Computed values

| formula | space group | system | functional | remark | result |
|---|---|---|---|---|---|
| the gas-phase ion-pair formation e⁻ + IrO3 → IrO2⁺ + O⁻ + e⁻ | - | - | CCSD(T)//ωB97X-D3(BJ) | not checked against measurements; spin-contaminated | thermochemical threshold energy at 0 K 13.11 eV |
| polar orthorhombic (Pca21) Hf0.5Zr0.5O2 with Lu on 12.5% of the cation sites and compensating vacancies on 3.12% of the O sites | - | stress-free, one quasi-random Hf14Zr14Lu4O62 cell, uniform polarization reversal through the tetragonal structure | r2SCAN+rVV10 | this method missed its lab check; real films switch at far lower fields | intrinsic coercive field from the path's steepest slope (forward) 6.2 MV/cm; intrinsic coercive field from the path's steepest slope (backward) 4.9 MV/cm |
| unsupported 6-cation-layer (111) slab cleaved from ferroelectric o-HfO2 (Pca21) | - | polar axis c, 1×2 cell, with 2 × (OH⁻ added on the positive face and H⁺ added on the negative face) per 90 Å² cell | r2SCAN+rVV10 | not checked against measurements | mean bond length of O bound to 2 cations (at the polarization's positive face) 2.02 Å; mean Bader charge of O bound to 2 cations (at the polarization's positive face) -1.29 e; mean bond length of O bound to 3 cations (at the polarization's positive face) 2.17 Å; mean Bader charge of O bound to 3 cations (at the polarization's positive face) -1.33 e; mean bond length of O bound to 4 cations (at the polarization's positive face) 2.18 Å; mean Bader charge of O bound to 4 cations (at the polarization's positive face) -1.34 e |
| substitutional C on one Si site 3.2 Å below the Si-terminated Mo3Si(110) surface | - | C relaxes off the site | rev-vdW-DF2 | this method missed its lab check on pure metals | substitution energy (C taken from gaseous CH4 minus 2 H2, Si returned to solid Si) 4.74 eV |
| NH3 on Ru(0001) with 5.9 preadsorbed NH per nm² | - | 1.02 nm² cell | rev-vdW-DF2 | this method missed its lab check on clean surfaces | adsorption energy (negative if bound) -0.93 eV; change in adsorption energy from the clean surface (positive if weaker) 0.26 eV |
| [Cu(C2O4)(H2O)4] in water | - | octahedral, doublet, ligand bound by 2 carboxyl O; ligand, in any protonation state: oxalate | B3LYP-D4/C-PCM with no outer waters | - | O-H bond length of the most positive H 0.972 Å; zero-point energy 319.9 kJ/mol; coordination number of Cu 6 |
| amorphous In-Ga-Zn oxide (In:Ga:Zn = 2:1:1) | - | O atom (bonded to 1 In and 2 Ga; 2.85 Å from the defect) at interstitial H (charge -1; as H on metal; nearest metals In at 1.8 Å, Ga at 2.4 Å, In at 2.6 Å, In at 3.2 Å and Zn at 3.4 Å) | DFT-r2SCAN | not checked against measurements; a learned potential made the glass; usually not the lowest form at this charge; includes a lasting rearrangement of the glass; without the cell's charged background, about 0.2 eV higher per unit of positive charge; with the core hole its sign may differ | initial-state O 1s binding-energy shift (relative to its element's mean in the defect-free film) 0.26 eV; initial-state O 1s binding-energy shift (relative to the same atom without the defect) 0.07 eV |
| MgO | Fm-3m | Hf on Mg's site, in its lowest form at each charge | DFT-HSE06 | not checked against measurements | relaxation volume (charge 0) 9.7 Å³ |
| GaAs | F-43m | in hydrostatic tension | DFT-r2SCAN | - | hydrostatic tensile stress (at 0.8% mean linear strain) 1.63 GPa; hydrostatic tensile stress (at 2% mean linear strain) 3.74 GPa; hydrostatic tensile stress (at 4% mean linear strain) 6.46 GPa; hydrostatic tensile stress (at 6% mean linear strain) 8.37 GPa; hydrostatic tensile stress (at 8% mean linear strain) 9.70 GPa; hydrostatic tensile stress (at 10% mean linear strain) 10.5 GPa |
| OH-terminated amorphous SiO2 (4.1 OH nm⁻²) | - | reaction O-H* + Hf(NMe2)4 → O-Hf(NMe2)3* + HNMe2 (Hf(NMe2)4 = tetrakis(dimethylamido)hafnium) at a full inhibitor layer of acetic acid (bound by AcOH + OH* → C2H3O2* + H2O; 3.4 per nm²), 1.45 nm² cell | rev-vdW-DF2//r2SCAN+rVV10 | not checked against measurements; one patch of a glass that a learned potential made; the slab has a lower form | reaction energy (from the separated reactants to the adsorbed products) -0.97 eV; reaction energy (from the separated reactants to the separated products) -0.83 eV |
| interstitial hydrogen in amorphous indium gallium oxide (In:Ga = 2:1) | - | 180-atom sample no. 6 | r2SCAN + transition-state theory | a learned potential made the glass; the activation energy is too high, to judge by measurements | activation energy of the defect's diffusivity (charge +1, 100 to 400 °C) 1.37 eV; log10 of the diffusivity's Arrhenius prefactor in cm²/s (charge +1, 100 to 400 °C) -1.1 |
| In2O3 in the amorphous phase | - | In atom (bonded to 5 O; 3.79 Å from the defect) at interstitial H (charge -1; as H on metal; nearest metals In at 1.9 Å, In at 2.0 Å, In at 2.8 Å, In at 2.8 Å and In at 3.3 Å) | DFT-r2SCAN | such values missed their lab check, which had only other elements; a learned potential made the glass; usually not the lowest form at this charge | quadrupole coupling C_Q of ¹¹⁵In 159 MHz; field-gradient asymmetry η 0.63 |
| amorphous In-Ga-Zn oxide (In:Ga:Zn = 3:1:2) | - | O atom (bonded to 2 In and 1 Zn; 3.41 Å from the defect) at an O vacancy holding one H (charge +1; as H on metal; the missing O was bonded to 2 In, 1 Ga and 1 Zn; nearest metals Zn at 2.0 Å, In at 2.1 Å, Ga at 2.3 Å, In at 2.5 Å and Zn at 3.2 Å) | HSE06 on r2SCAN geometries | such values missed their lab check; a learned potential made the glass | quadrupole coupling C_Q of ¹⁷O 5.63 MHz |
| Co (0001), bare | - | reaction Ru(EtCp)(NC4H4) → C11H12NRu* + H* (by C-H scission; Ru(EtCp)(NC4H4) = (ethylcyclopentadienyl)(pyrrolyl)ruthenium), 0.84 nm² cell, gas at 10 Pa | transition-state theory on r2SCAN+rVV10 | this method missed its lab check on sticking probabilities; a higher saddle may lie on the way; crowded by its periodic images; with estimated vibrations | log10 of the reverse rate constant in s⁻¹ (250 °C) 6.8; log10 of the reaction probability per collision (250 °C) 0.0 |
| amorphous InGaZnO_x (In/Ga/Zn molar ratio 4/1/1) | - | In atom (bonded to 6 O at 2.06 to 2.44 Å), defect-free, quenched sample 1 | HSE06 on r2SCAN geometries | such values missed their lab check, which had only other elements; a learned potential made the glass | quadrupole coupling C_Q of ¹¹⁵In -258 MHz |
| InGaZnO4 (amorphous, quench rate = 3 K/ps) | - | Ga atom (bonded to 4 O; 2.76 Å from the defect) at interstitial H (charge -1; as H on metal; nearest metals Zn at 1.8 Å, Zn at 2.0 Å, Ga at 2.0 Å, Ga at 2.8 Å and Zn at 3.1 Å) | DFT-r2SCAN | such values missed their lab check; a learned potential made the glass; usually not the lowest form at this charge; the sign means little, as η is near 1 | quadrupole coupling C_Q of ⁷¹Ga 24.1 MHz; field-gradient asymmetry η 0.98 |